Simulation summary

[PBEsol] Ni2Si (space group Fm-3m, no. 225), at the lattice parameters of Ir2Si: density of states within about 0.2 eV of the Fermi level = 0.809 states/eV per atom, mean Fermi velocity = 3.965 10⁵ m/s, largest spin moment on one atom = 0.000 μB, Drude plasma energy (mean over directions) = 5.726 eV, resistivity times mean free path, ρλ (mean over directions) = 7.379 10⁻¹⁶ Ω m²; vs experiment: unstrained Ni2Si (Pnma): plasma energy = 2.4 eV (optical)
[r²SCAN] CdCuAgSiSe4 (space group I-4, no. 82): lowest optical phonon at the zone centre (negative if imaginary) = 34.97 cm⁻¹
[HSE06] CaSr2BaS4 (space group Cmmm, no. 65): hole mass (harmonic mean over directions) = 0.538 m_e, energy of mixing from BaSr3S4 and BaCa3S4 in the Cmmm structure = -4.348 meV/atom
[PET-OMat-S (machine-learned potential)] spinel In2MgSe4: volume = 27 Å³ per atom
[GLLB-SC] Zn3CdS2Te2 (space group Pm, no. 6): calculated band gap = 1.0 eV
[B1WC] ZnPbP2 (space group I-42d): calculated band gap = 0.5 eV
[r²SCAN] AuK5Br4 (space group C2/m, no. 12), at the lattice parameters of K5AuCl4: lowest optical phonon at the zone centre (negative if imaginary) = 40.23 cm⁻¹, mean electronic relative permittivity = 2.861, long-wavelength refractive index (mean over directions) = 1.692
[r²SCAN] ZrHfO4 (space group Pmn2_1, no. 31), uniaxial strain ∥ [100]: -3%: lowest optical phonon at the zone centre (negative if imaginary) = 98.05 cm⁻¹, mean electronic relative permittivity = 5.563, long-wavelength refractive index (mean over directions) = 2.359